Computed values

compound; symmetry; system; functional; remark; result
the reaction MoH(NH3)Cp2* → Mo(NH3)Cp2* + H* on Mo/N-terminated β-Mo2N(001); -; -; harmonic transition-state theory on r²SCAN+rVV10//rev-vdW-DF2; "the same calculation in rev-vdW-DF2 missed its lab check on barriers; an adsorbate's ring lies on the surface, and has nearly left its metal"; "log10 of the forward rate constant in s⁻¹ (200 °C) 11.1; log10 of the forward rate constant in s⁻¹ (300 °C) 11.5; log10 of the forward rate constant in s⁻¹ (400 °C) 11.8; log10 of the backward rate constant in s⁻¹ (300 °C, per site at unit coverages) 11.0"
vapor-phase conversion of TiHI3 and SiH4 into TiH2I2 and SiH3I by exchange of ligands; -; -; PW6B95-D3(BJ)//ωB97X-D3(BJ); not checked against measurements; reaction enthalpy at 298 K 119.5 kJ/mol
first reaction intermediate in the H3O⁺-assisted hydrolytic scission of the Si–O linkage of Si(OH)2F–OSi(OH)3 (modelling SiO2) in water; -; "6 further explicit waters, etchant at 1 mol/L, associative path; at this point: adduct"; B3LYP-D4/C-PCM; -; Si-O distance (bond to the leaving group) 1.708 Å
(110) surface of α-PdCl2; -; reaction Pd(C2H5)* + Cl* → Pd vacancy + PdCl(C2H5)(g) at a top Pd atom (originally bonded to 4 Cl), cell area 1.55 nm²; r²SCAN+rVV10; not checked against measurements; desorption energy of the etch product 3.58 eV
MoO2Cl2 on the Si-terminated tetragonal MoSi2(112) surface at an initial I coverage of 5.6 atoms/nm²; -; A = 1.24 nm²; optB88-vdW//rev-vdW-DF2; "the same calculation in rev-vdW-DF2 missed its lab check on clean surfaces; the surface itself rearranges; the layer rearranges into a higher form than its reference, and a lower one may exist; an adsorbed state may be short-lived; the search may have missed a lower arrangement of the layer"; change in adsorption energy from the clean surface (positive if weaker) 1.37 eV
shorted metal-ferroelectric-metal structure of Pca2_1 Hf0.5Zr0.5O2(001) with Zr(0001) as top and bottom electrodes; -; 8 cation planes thick, ordered alloy, hcp Zr strained to fit the film, abrupt single-domain model, polarization counted from cubic fluorite, polarized from bottom to top, with one O moved from the film's outermost layer into the electrode at the bottom interface, one per 79 Å², neutral cell; RPBE on r²SCAN+rVV10 geometries; "the same calculation in r2SCAN+rVV10 missed its lab check; the electrode is strained by up to 6.6%; an electrode reconstructed"; energy to move that O into the electrode 0.14 eV
monoclinic O2Zr; P21/c; Mo_Zr center, charge -1, spin 3/2, about C1 symmetry, nucleus: O with 3 Zr at 2.14 to 2.25 Å and 1 Mo at 2.16 Å, 2.16 Å from the atom with the most spin; r²SCAN on HSE06 geometries; in a test radical the isotropic part was over 25% off the all-electron value; "isotropic ¹⁷O hyperfine coupling a -1.07 MHz; axial ¹⁷O hyperfine coupling b (A∥ = a + 2b) 0.94 MHz"
cleavage of the Al–N bond by HF in water for the Al(OH)2(H2O)-NH2 cluster model of AlN; -; 3 additional explicit water molecules, 1 M etchant, pathway in which the metal first binds the incoming group; r²SCAN-D4/SMD//B3LYP-D4; "this method missed its lab check; the metal has fewer neighbors than in many solids, so may react far more easily than its film; the metal may hold too few waters; ωB97M-V's barriers on metals are below measured ones"; "Gibbs energy barrier at 25 °C (largest rise from the reactants or any minimum reached first) 33.3 kJ/mol; log10 of the Eyring rate per bond in s⁻¹ (25 °C, 1 mol/L of etchant) 7.0"
LiF; Fm-3m; in tension along [100], other stresses relaxed; r2SCAN; "not checked against measurements; in r2SCAN an instability sets in before the peak"; engineering tensile strain at the peak stress 17.5 %
R-type MoSi2N4 bilayer with AbBcBbA BcCaCcB stacking; -; compressive normal stress of 2 GPa across the layers, letters run bottom to top, capital letters denote anions; rev-vdW-DF2 with spin-orbit coupling; not checked against measurements; mean electrostatic potential at the upper layer's atoms minus the lower's 195.1 mV
AlN; -; Ru_Al center, defect charge -2, spin moment 3 μ_B, concentration 1·10²⁰ cm⁻³, neglecting scattering by free electrons and holes; r²SCAN + T-matrix and Boltzmann transport; "this method missed its lab check on dopants that give free carriers; leaves out scattering by the defect's spin or reorientation"; "mean phonon-defect scattering rate from the mass change alone (2 THz) 1.1 ns⁻¹; mean phonon-defect scattering rate from the mass change alone (3 THz) 8.9 ns⁻¹; mean phonon-defect scattering rate from the mass change alone (4 THz) 64 ns⁻¹; mean phonon-defect scattering rate from the mass change alone (6 THz) 180 ns⁻¹; mean phonon-defect scattering rate from the mass change alone (8 THz) 59 ns⁻¹; mean phonon-defect scattering rate from the mass change alone (12 THz) 65 ns⁻¹"
fluorinated monoclinic HfO2(-111), with 18.3 F per nm²; -; one impact of a neutral 50 eV Kr atom, incident along the normal, on a line that passes 1.14 Å from F 1.0 Å above the top and 1.30 Å from Hf 0.5 Å below the top, slab at 0 K, at the moment of the greatest force on the projectile; PBEsol on r²SCAN geometries; "not checked against measurements; one trajectory, not a mean"; potential energy (relative to the slab at rest and the projectile far away) 19.52 eV
single Cu adatom on Al(111) with 0.25 ML Zr substituted into the top layer; -; -; r²SCAN+rVV10; "this method missed its lab check on metal adatoms; the adatom is metastable, as it's lower once it enters or rearranges the surface; the added element's arrangement is assumed"; adsorption energy from the free atom (negative if bound) -3.044 eV
a shorted capacitor of wurtzite Al0.67Sc0.33N (0001) between Pt(111) electrodes; -; 8 cation planes thick, ordered alloy with zigzag chains of the rarer cation, fcc Pt strained to fit the film, single domain, with 1/3 O added for each outermost cation at its top interface, polarized away from the top interface, planes counted from the interface that the polarization points away from; r²SCAN+rVV10; "not checked against measurements; an interface reacted"; "out-of-plane polar cation-anion offset in cation plane 1 0.95 Å; out-of-plane polar cation-anion offset in cation plane 2 0.54 Å; out-of-plane polar cation-anion offset in cation plane 3 0.53 Å; out-of-plane polar cation-anion offset in cation plane 4 0.53 Å; out-of-plane polar cation-anion offset in cation plane 5 0.52 Å; out-of-plane polar cation-anion offset in cation plane 6 0.52 Å"
AlIr; Pm-3m; Sc_Al center; PBEsol on r²SCAN geometries; not checked against measurements; solution energy (against bulk Sc and bulk Al) -0.24 eV
clean β-Ga2O3(010); -; top Ga atom (originally bonded to 3 O) carrying 3 SCH3 (the surface has 3 H on its O atoms), cell area 1.37 nm²; r²SCAN+rVV10; "a state may be metastable; the surface is metastable, as it has a lower form"; "Bader charge of the Ga atom 1.62 e; total Bader charge of the ligands -1.22 e; outward displacement of the Ga atom 0.70 Å; length of the Ga atom's shortest bond to the surface 1.87 Å; number of the Ga atom's remaining bonds to the surface 2"
NH3-facilitated reaction of water with SiF3-H that breaks the Si–H bond in aqueous solution; -; 3 additional explicit water molecules, 1 M etchant, associative mechanism; ωB97M-V/C-PCM//B3LYP-D4; "this method missed its lab check; the change with temperature is unreliable"; log10 of the Eyring rate per bond in s⁻¹ (80 °C, 1 mol/L of etchant) -1.4
amorphous In-Ga-Zn oxide (In:Ga:Zn = 1:4:1); -; "O atom (neighbours Ga at 1.80 Å (which has 3 O), Ga at 1.95 Å (5 O), Zn at 1.95 Å (4 O); 2.7 Å from the defect) at an O vacancy (charge +2; the missing O was bonded to 1 In, 1 Ga and 1 Zn; nearest metals Ga at 2.4 Å, Zn at 2.6 Å, In at 2.6 Å, Ga at 2.8 Å and Ga at 2.9 Å)"; LAK on r²SCAN geometries; "such values missed their lab check; a learned potential made the glass"; "quadrupole coupling C_Q of ¹⁷O 6.41 MHz; field-gradient asymmetry η 0.46"
single Si vacancy in the near-interface region of Si4O5N2 on (001)-oriented Si; -; 1.0 Å into Si from interface 1, site bonded to 1 O and 3 Si; r2SCAN; "one site in one model; its rebonding leaves an atom further out short of a bond; the same calculation in HSE06 missed its lab check"; effective correlation energy U (charge +1) 0.45 eV
SiC; P63mc; Ge on Si's site at the C core of the basal 30° Shockley partial, 4H polytype, Burgers vector 1/3⟨1-100⟩, line along ⟨11-20⟩, glide plane (0001), core structure: glide set, with its core atoms paired along the line, one defect per 12.3 Å of line; r2SCAN; -; "distance from Ge to its nearest atom (at the core, charge 0) 1.98 Å; Löwdin charge of Ge (at the core, charge 0) 0.83 e; distance of its best site from the core's centre (charge 0) 1.5 Å; excess Voronoi volume of its best site in the clean core (charge 0) 11.6 %"
amorphous In-Ga oxide (In:Ga = 1:1); -; O atom (bonded to 3 Ga at 1.88 to 1.94 Å), defect-free, quenched sample 5; r²SCAN with semicore states; "such values missed their lab check; a learned potential made the glass"; quadrupole coupling C_Q of ¹⁷O 4.66 MHz
H2O adsorbed on Rh(211) precovered with 1.7 acac per nm²; -; 1.78 nm² cell, acac: acetylacetonate; RPBE//rev-vdW-DF2; "the same calculation in rev-vdW-DF2 missed its lab check on clean surfaces; the clean surface's cell may differ in width"; change in adsorption energy from the clean surface (positive if weaker) -0.16 eV
gas-phase insertion pathway from InF3 + SiF2 to In(SiF3)F2; -; -; ωB97X-D3(BJ); -; "In-F distance (reacting bond in the first reactant) 1.92 Å; In-F Mayer bond order (reacting bond in the first reactant) 0.91; Hirshfeld charge on the In in the first reactant 0.99 e"
ZnF2(110); -; reaction Zn(CH3COO)2* → Zn vacancy + Zn(CH3COO)2(g) at a top Zn atom (originally bonded to 5 F), 1.65 nm² cell; HSE06-D3(BJ)//r²SCAN+rVV10; "not checked against measurements; a state may be metastable"; desorption energy of the etch product 3.88 eV
bare (110)-oriented RuAl surface; -; ordered monolayer of the alcohol C10H5F17O (R-OH → RO* + ½ H2, R = 1H,1H,2H,2H-perfluorodecyl), 3.19 molecules per square nanometre, with 2 in the computational cell; optB88-vdW on rev-vdW-DF2 geometries; "this kind of calculation missed its lab check; r2SCAN+rVV10's magnetism here may be an artefact; such changes were mostly too negative; noisy by about 0.05 eV"; change in work function on coating -0.10 eV
gaseous CuCp(OH2); -; name: aqua(cyclopentadienyl)copper; binary-encounter-Bethe (BEB) theory on G0W0 levels//ωB97X-D3(BJ); not checked against measurements; "peak total electron-impact ionization cross section 19.5 Å²; electron energy at the peak of the ionization cross section 84 eV"
ZrN(100) at zero adsorbate coverage; -; "etch step *NH2 + *NH → *N + NH3(g) (NH3 forming from NH2 and a neighbouring NH; once the site has reacted with 3 HF), cell area 1.36 nm²"; rev-vdW-DF2//r²SCAN+rVV10; "not checked against measurements; a higher saddle may lie on the way; its electronic state is in doubt; the initial surface may have a lower form; the saddle covers only a later part of the step; the saddle covers only part of the step"; reverse barrier (from the adsorbed products) 1.26 eV
vapor-phase conversion of VCl4 and Si2H6 into VHCl3 and SiH3SiH2Cl by exchange of ligands; -; -; PBE0-D3(BJ)//ωB97X-D3(BJ); not checked against measurements; reaction enthalpy at 298 K 49.6 kJ/mol
subsurface interstitial C under the Si/Ti-terminated C54-TiSi2(131) surface; -; axes a < b < c, 1.4 C atoms/nm², most stable site 2.15 to 4.3 Å deep; r²SCAN+rVV10 on rescaled rev-vdW-DF2 geometries; the same calculation in rev-vdW-DF2 missed its lab check on pure metals; "absorption energy (C taken from gaseous CH4 minus 2 H2, negative if exothermic) 3.01 eV; energy relative to C on the surface 1.17 eV"
MgAl2O4 spinel; Fd-3m; interstitial Zn; DD-RSH-CAM; "a lower state may be missing; the host's gap may be too wide; this method missed its lab check"; "transition level above valence band (+2/0) 7.72 eV; transition level below conduction band (+2/0) 1.52 eV; transition level above valence band (0/-2) 8.43 eV; transition level below conduction band (0/-2) 0.81 eV"
Mg at the Ir(111)/TiN(111) coincidence interface with N-terminated TiN; -; 1 solute per 1.02 nm², 16:13 surface unit cell match, twist angle 13.9°, TiN strain 0.8% and 0.8%; r2SCAN; "this method missed its lab check; an idealized interface, with no sites tried inside the TiN"; "Rice-Wang change in the work of separation per solute atom (negative if embrittling) (solute on the Ir fracture surface) -0.79 eV; change in the work of separation per area (solute on the Ir fracture surface) -0.12 J/m²"
F-43m phase of AlP with Ge-for-P substitution at 6.25% of the P positions (doping level 1.5×10²¹ cm⁻³); -; without spin-orbit coupling, periodic arrangement of neutral dopant atoms, undoped bulk r2SCAN cell dimensions; TASK on r²SCAN geometries; "not checked against measurements; its carriers are neither clearly free nor bound"; "shift on doping of the lowest level into which the conduction band edge splits 0.025 eV; spectral weight of the lowest level into which the conduction band edge splits 33 %; shift on doping of the second-lowest level into which the conduction band edge splits 0.097 eV; spectral weight of the second-lowest level into which the conduction band edge splits 66 %"